Computed values

anatase TiO2 with 1 Ge for Ti in 8 formula units, stress-free, space group P-42m, the ideal anatase cell's axes a ≤ b; LDA (remark: the same calculation in PBEsol on the r2SCAN+rVV10 structure missed its lab check); optical permittivity along a: 6.46; optical permittivity along b: 6.46; optical permittivity along c: 6.06
rutile-phase TiO2 with 1 substitutional Si on the Ti sublattice per 8-formula-unit supercell, (110) film clamped to the lattice of RuO2, space group P1, the ideal rutile cell's axes a ≤ b; LDA (remark: the same calculation in PBEsol on the r2SCAN+rVV10 structure missed its lab check; for one orientation of the dopants); optical permittivity along a: 7.05; optical permittivity along b: 7.06; optical permittivity along c: 7.86
Y/Nb-substituted SrTiO3 in the perovskite structure (1 Ti-site Y and 1 Ti-site Nb per 8 f.u.), lowest arrangement found, stress-free, space group P1, pseudocubic axes a ≤ b ≤ c; PBEsol on r2SCAN+rVV10 geometries (remark: this method missed its lab check); optical permittivity along a: 5.35; optical permittivity along b: 5.47; optical permittivity along c: 5.46
anatase TiO2 supercell of 16 formula units with 1 Y and 1 Ta substituting for Ti, lowest arrangement found, stress-free, space group P1, the ideal anatase cell's axes a ≤ b; LDA (remark: the same calculation in PBEsol on the r2SCAN+rVV10 structure missed its lab check); optical permittivity along a: 6.51; optical permittivity along b: 6.46; optical permittivity along c: 5.89
rutile-structured TiO2 with Al-for-Ti and F-for-O substitutions (1 and 1, respectively, per 8-f.u. supercell), lowest arrangement found, (110) film clamped to the lattice of RuO2, space group Cm, the ideal rutile cell's axes a ≤ b; LDA (remark: the same calculation in PBEsol on the r2SCAN+rVV10 structure missed its lab check); optical permittivity along a: 6.62; optical permittivity along b: 6.62; optical permittivity along c: 7.24
rutile-structured TiO2, (001) film strained 50% of the way to the lattice of WO2, space group I-4, the ideal rutile cell's axes a ≤ b; GGA-PBEsol (remark: the same calculation in PBEsol on the r2SCAN+rVV10 structure missed its lab check); optical permittivity along a: 6.38; optical permittivity along b: 6.38; optical permittivity along c: 8.33
perovskite-phase KTaO3, (001) film at +3% biaxial strain, space group Amm2, pseudocubic axes a ≤ b; LDA (remark: the same calculation in PBEsol on the r2SCAN+rVV10 structure missed its lab check); optical permittivity along a: 4.88; optical permittivity along b: 4.88; optical permittivity along c: 5.18
TiO2 in the anatase structure with Ti-site substitution of 5 Sn per 8 f.u., one quasi-random cell, stress-free, space group P2, the ideal anatase cell's axes a ≤ b; PBEsol on r2SCAN+rVV10 geometries (remark: this method missed its lab check); optical permittivity along a: 4.80; optical permittivity along b: 4.80; optical permittivity along c: 4.82
TiO2:Be,Ta (rutile, 1 Be_Ti + 2 Ta_Ti in 16 f.u.), lowest arrangement found, stress-free, space group Cm, the ideal rutile cell's axes a ≤ b; PBEsol on r2SCAN+rVV10 geometries (remark: this method missed its lab check; the rutile cell is partly reconstructed; the rutile cell can't hold a distortion that may lower it); optical permittivity along a: 6.63; optical permittivity along b: 6.70; optical permittivity along c: 7.70
B1-SrO/B1-BaO (110) superlattice, 3 and 1 cation planes in turn, stress-free, space group Pmmm, pseudocubic axes a ≤ b; LDA (remark: the same calculation in PBEsol on the r2SCAN+rVV10 structure missed its lab check); optical permittivity along a: 4.00; optical permittivity along b: 4.00; optical permittivity along c: 4.01
perovskite SrTiO3 with 2 Ga substituting for Ti and 1 O vacancy per 4 formula units, lowest arrangement found, stress-free, space group Amm2, pseudocubic axes a ≤ b ≤ c; LDA (remark: the same calculation in PBEsol on the r2SCAN+rVV10 structure missed its lab check; its symmetry isn't settled); optical permittivity along a: 4.77; optical permittivity along b: 5.04; optical permittivity along c: 4.59
Ruddlesden-Popper Sr3Ti2O7 supercell (2 f.u.) containing 1 Al and 1 Nb on the Ti sublattice, lowest arrangement found, stress-free, space group Amm2, the ideal Ruddlesden-Popper cell's axes a ≤ b; LDA (remark: the same calculation in PBEsol on the r2SCAN+rVV10 structure missed its lab check); optical permittivity along a: 5.01; optical permittivity along b: 5.01; optical permittivity along c: 4.79